Calculated properties

* In-Ga-Zn oxide (amorphous, 3:1:1 metal atomic ratio), O atom (neighbours Ga at 1.87 Å (which has 4 O), Zn at 1.92 Å (4 O), In at 2.10 Å (5 O), Zn at 2.31 Å (4 O)), defect-free, quenched sample 3, 1 eV broadening, energy scale calibrated to ZnO's measured peak: r2SCAN with a full core hole (remark: such values missed their lab check; a learned potential made the glass) onset of the O K-edge absorption (where the cross-section reaches 0.25 Mb) 532.32 eV, centroid of the O K-edge absorption (over 528 to 548 eV) 538.74 eV, peak energy of the O K-edge absorption (1st of 3 peaks) 534.9 eV, peak energy of the O K-edge absorption (2nd of 3 peaks) 537.4 eV, peak energy of the O K-edge absorption (3rd of 3 peaks) 547.1 eV
* titanium–barium neutral-atom pair in isolation, lowest electronic state found, relative to the separate atoms: scalar-relativistic PBE0 (remark: not checked against measurements) interaction energy (0.3 Å apart) 7772.9 eV, interaction energy (0.35 Å apart) 5256.8 eV, interaction energy (0.4 Å apart) 3709.8 eV, interaction energy (0.45 Å apart) 2698.5 eV, interaction energy (0.5 Å apart) 1970.3 eV, interaction energy (0.6 Å apart) 1077.2 eV
* bare Co(0001) surface, reaction MoO2Cl2 → MoOCl2* + O*, 0.84 nm² cell: r2SCAN+rVV10 (remark: this method missed its lab check on barriers) activation barrier (from the adsorbed state) 0.75 eV, transition-state energy (relative to the separated reactants) -2.00 eV
* Ni(PF3)3 + N2O → NiO(PF3)3 + N2 (O transfer, gas phase): r2SCAN-D4//ωB97X-D3(BJ) (ωB97X-V for some structures) (remark: the same calculation in ωB97M-V missed its lab check on transition metals' reaction enthalpies; a species has a lower, rearranged form; a species is a high-lying triplet, not what would really form) reaction enthalpy at 298 K -39.2 kJ/mol
* bare Ir(111), etch step CHF3(g) → CHF2 (on 1 Ir) + F (on 1 Ir) (CHF3 breaking its C-F bond), 1.02 nm² cell: r2SCAN+rVV10 (remark: not checked against measurements; a structure isn't fully relaxed) activation barrier (from the adsorbed state) 1.91 eV, transition-state energy (relative to the separated reactants) 1.63 eV, reverse barrier 1.81 eV, overall barrier (largest rise from any state to a later one) 1.91 eV
* one Mn atom on free-standing monolayer 1T-HfSe2 with one Se vacancy in the upper face: RPBE on r2SCAN+rVV10 geometries (remark: not checked against measurements) barrier to pass through the sheet from where it lands (from above) 1.40 eV, barrier to pass through the sheet from where it lands (from below) 1.57 eV
* Zr5RuSb3 (zirconium ruthenium antimonide) (P6_3/mcm), r2SCAN structure: PBEsol mean Fermi velocity 2.50 ×10⁵ m/s
* hydroxylated (010) face of β-phase Ga2O3 with singly coordinated OH at 5.8 nm⁻² and bridging OH at 5.8 nm⁻², band of the Ga-O stretch of OH bonded to Ga (the highest in wavenumber of 3 such; 4 modes per cell), 1.4 nm² cell: r2SCAN+rVV10 mean length of the stretching bonds 1.808 Å
* amorphous Al2O3 with 7.2 OH per nm², reaction CH3S* + H* → MeSH at a full inhibitor layer of methanethiol (bound by MeSH + OH* → CH3S* + H2O; 4.5 per nm²), 1.11 nm² cell: transition-state theory on r2SCAN+rVV10 (remark: this method missed its lab check on layers' densities and losses; an unconfirmed saddle; one patch of a glass that a learned potential made; the slab has a lower form; with estimated vibrations) log10 of the net rate per site in s⁻¹, ignoring competing reactions (150 °C) -3.4, log10 of the net rate per site in s⁻¹, ignoring competing reactions (250 °C) 0.5, log10 of the net rate per site in s⁻¹, ignoring competing reactions (350 °C) 3.1, log10 of the net rate per site in s⁻¹, ignoring competing reactions (450 °C) 5.0
* Cl atom transfer from adsorbed AlBrCl to the Al-terminated Al3Ta(110) surface, leaving AlBr*: rev-vdW-DF2 Al-Cl distance in the transition state (breaking bond) 3.11 Å, magnitude of the transition state's imaginary frequency (rigid slab) 38 cm-1, net Bader charge on the adsorbate in the transition state -0.82 e, zero-point correction to the forward barrier -0.01 eV
* Al(C2H5)3Br on Al/Sc-terminated Al3Sc(111): rev-vdW-DF2 shortest bond from adsorbate Br to surface Sc 2.78 Å, shortest bond from adsorbate Br to surface Al 2.80 Å, shortest bond from adsorbate C to surface Sc 2.75 Å, Al-Br bond length within the adsorbate 2.83 Å, longest Al-C bond length within the adsorbate 2.02 Å, C-C bond length within the adsorbate 1.54 Å
* Q³ α-cristobalite SiO2(101) surface (4.9 SiOH nm⁻²), band of the torsion of OH bonded to Si (the lower in wavenumber of 2 such; one mode per cell) at the reacting site after the step O-H* + SiPh(OMe)3 → O-SiPh(OMe)2* + MeOH, 1.6 nm² cell: r2SCAN+rVV10 (remark: such values missed their lab check in r2SCAN+rVV10; the product may have lower forms; less sure, as it couples to atoms that were held) harmonic wavenumber 636 cm-1, harmonic wavenumber with D in place of H 480 cm-1
* anatase TiO2 with 1 Ba for Ti and 2 Ta for Ti in 16 formula units, lowest arrangement found, stress-free, space group P1, the ideal anatase cell's axes a ≤ b: PBEsol on r2SCAN+rVV10 geometries (remark: not checked against measurements) mean Born effective charge of Ba along a 2.93 e, mean Born effective charge of Ba along b 2.79 e, mean Born effective charge of Ba along c 3.18 e, mean Born effective charge of O along a -2.99 e, mean Born effective charge of O along b -3.01 e, mean Born effective charge of O along c -2.63 e
* Si(100)-(2×1):Cl with one Cl per dimer atom, (tert-butyl)phosphine adsorbed, 1.18 nm² cell: ωB97M-V//r2SCAN+rVV10 (remark: not checked against measurements) molecular adsorption energy (negative if bound) -0.33 eV
* wurtzite-phase GaN (0001) layer between two grounded Si-terminated CoSi2 (111) contacts, 8 cation planes thick, fluorite-type CoSi2 strained to fit the film, abrupt single-domain model, at the interface that the polarization points away from: r2SCAN+rVV10 (remark: not checked against measurements; an electrode reconstructed) distance from the film's outermost cations to the electrode's first plane 2.42 Å, buckling of the electrode's first plane 0.01 Å, Bader charge of the nearer half of the electrode 6.36 e/nm², mean Bader charge of the film's outermost N -1.73 e, greatest height of the film's N beyond its outermost cations 0.70 Å
* pristine Rh(111), Al atom (in AlCl2; bonded to 2 Cl, and to 3 Rh of the surface) of reacted AlCl3 (split into AlCl2 (on Rh) and Cl (on Rh)), coverage 1.01 per nm²: RPBE ΔSCF on r2SCAN+rVV10 geometries (remark: its lab check passed, but had no case like this; its calibration, in a metal, may not carry over; other products may be lower) core-level Al 2p3/2 binding energy (from the Fermi level, calibrated to one measured line) 73.21 eV
* atomic Br adsorbed on bare cubic TaN(100), distorted, coverage 0.65 per nm²: RPBE (remark: the same calculation in r2SCAN+rVV10 missed its lab check; the thin slab distorts; the surface is metastable, as it has a lower form) adsorption energy (negative if bound) -3.41 eV, adsorption energy (against half a free Br2 molecule) -2.29 eV
* an isolated pair of neutral Y and Pb atoms, lowest electronic state found, spin-unrestricted: scalar-relativistic CCSD(T) (remark: unlike r2SCAN's) net number of unpaired spins (2.6 Å apart) 3
* wurtzite GaN with 25% Zn and 25% Zr on the cation sublattice, stress-free, one quasi-random Ga24Zn12Zr12N48 cell: r2SCAN (remark: not checked against measurements) longitudinal sound speed along c at open circuit 6.44 km/s
* Cp adsorbed on Al/Ni-terminated NiAl(110) precovered with 0.6 Ni(Cp) per nm², 1.64 nm² cell: RPBE//rev-vdW-DF2 (remark: the same calculation in rev-vdW-DF2 missed its lab check on clean surfaces) formation energy (against CH4(g) and H2(g)) 7.25 eV
* a-InGaZnO4 at a low density of 5.24 g/cm³, In atom (bonded to 6 O; to 5 O without the defect; 2.72 Å from the defect) at interstitial H (charge +1; as a hydroxyl; nearest metals Zn at 2.4 Å, Zn at 2.5 Å, In at 2.7 Å, Ga at 3.5 Å and In at 3.6 Å): r2SCAN (remark: not checked against measurements; a learned potential made the glass; without the cell's charged background, about 0.2 eV higher per unit of positive charge; with the core hole its sign may differ) initial-state In 1s binding-energy shift (relative to its element's mean in the defect-free film) -0.02 eV, initial-state In 1s binding-energy shift (relative to the same atom without the defect) 0.15 eV
* Cu (Fm-3m), H(i) migration: PBEsol on rescaled r2SCAN geometries (remark: the same calculation in r2SCAN missed its lab check on activation energies) migration barrier for diffusion in three dimensions (without zero-point energy) 0.41 eV, migration barrier for diffusion in three dimensions (with zero-point energy from r2SCAN) 0.45 eV
* clean (110)-oriented RuAl surface, surface Ru atom (bonded to H, 6 Al and 4 Ru; level with the adsorbate-free surface's top heavy atom; one of 2 alike) beside reacted PH3 (split into HP (on Ru) and 2 × H (on Ru)), coverage 1.00 per nm²: r2SCAN+rVV10 (remark: other products may be lower) bond length Ru-H 1.85 Å, shortest bond length Ru-Al 2.56 Å, longest bond length Ru-Al 2.61 Å, shortest bond length Ru-Ru 2.94 Å, longest bond length Ru-Ru 3.01 Å
* ferroelectric LiNbO3 (R3c), interstitial W, in the growth that favours it most, with chemical potentials relative to the elements of 0 eV for W: r2SCAN with HSE06 band edges (remark: a lower state may be missing; not checked against measurements) formation energy with Fermi level at valence band top (charge +4) -12.15 eV, formation energy with Fermi level at valence band top (charge +3) -8.54 eV, formation energy with Fermi level at valence band top (charge +1) -0.85 eV, formation energy with Fermi level at valence band top (charge 0) 3.13 eV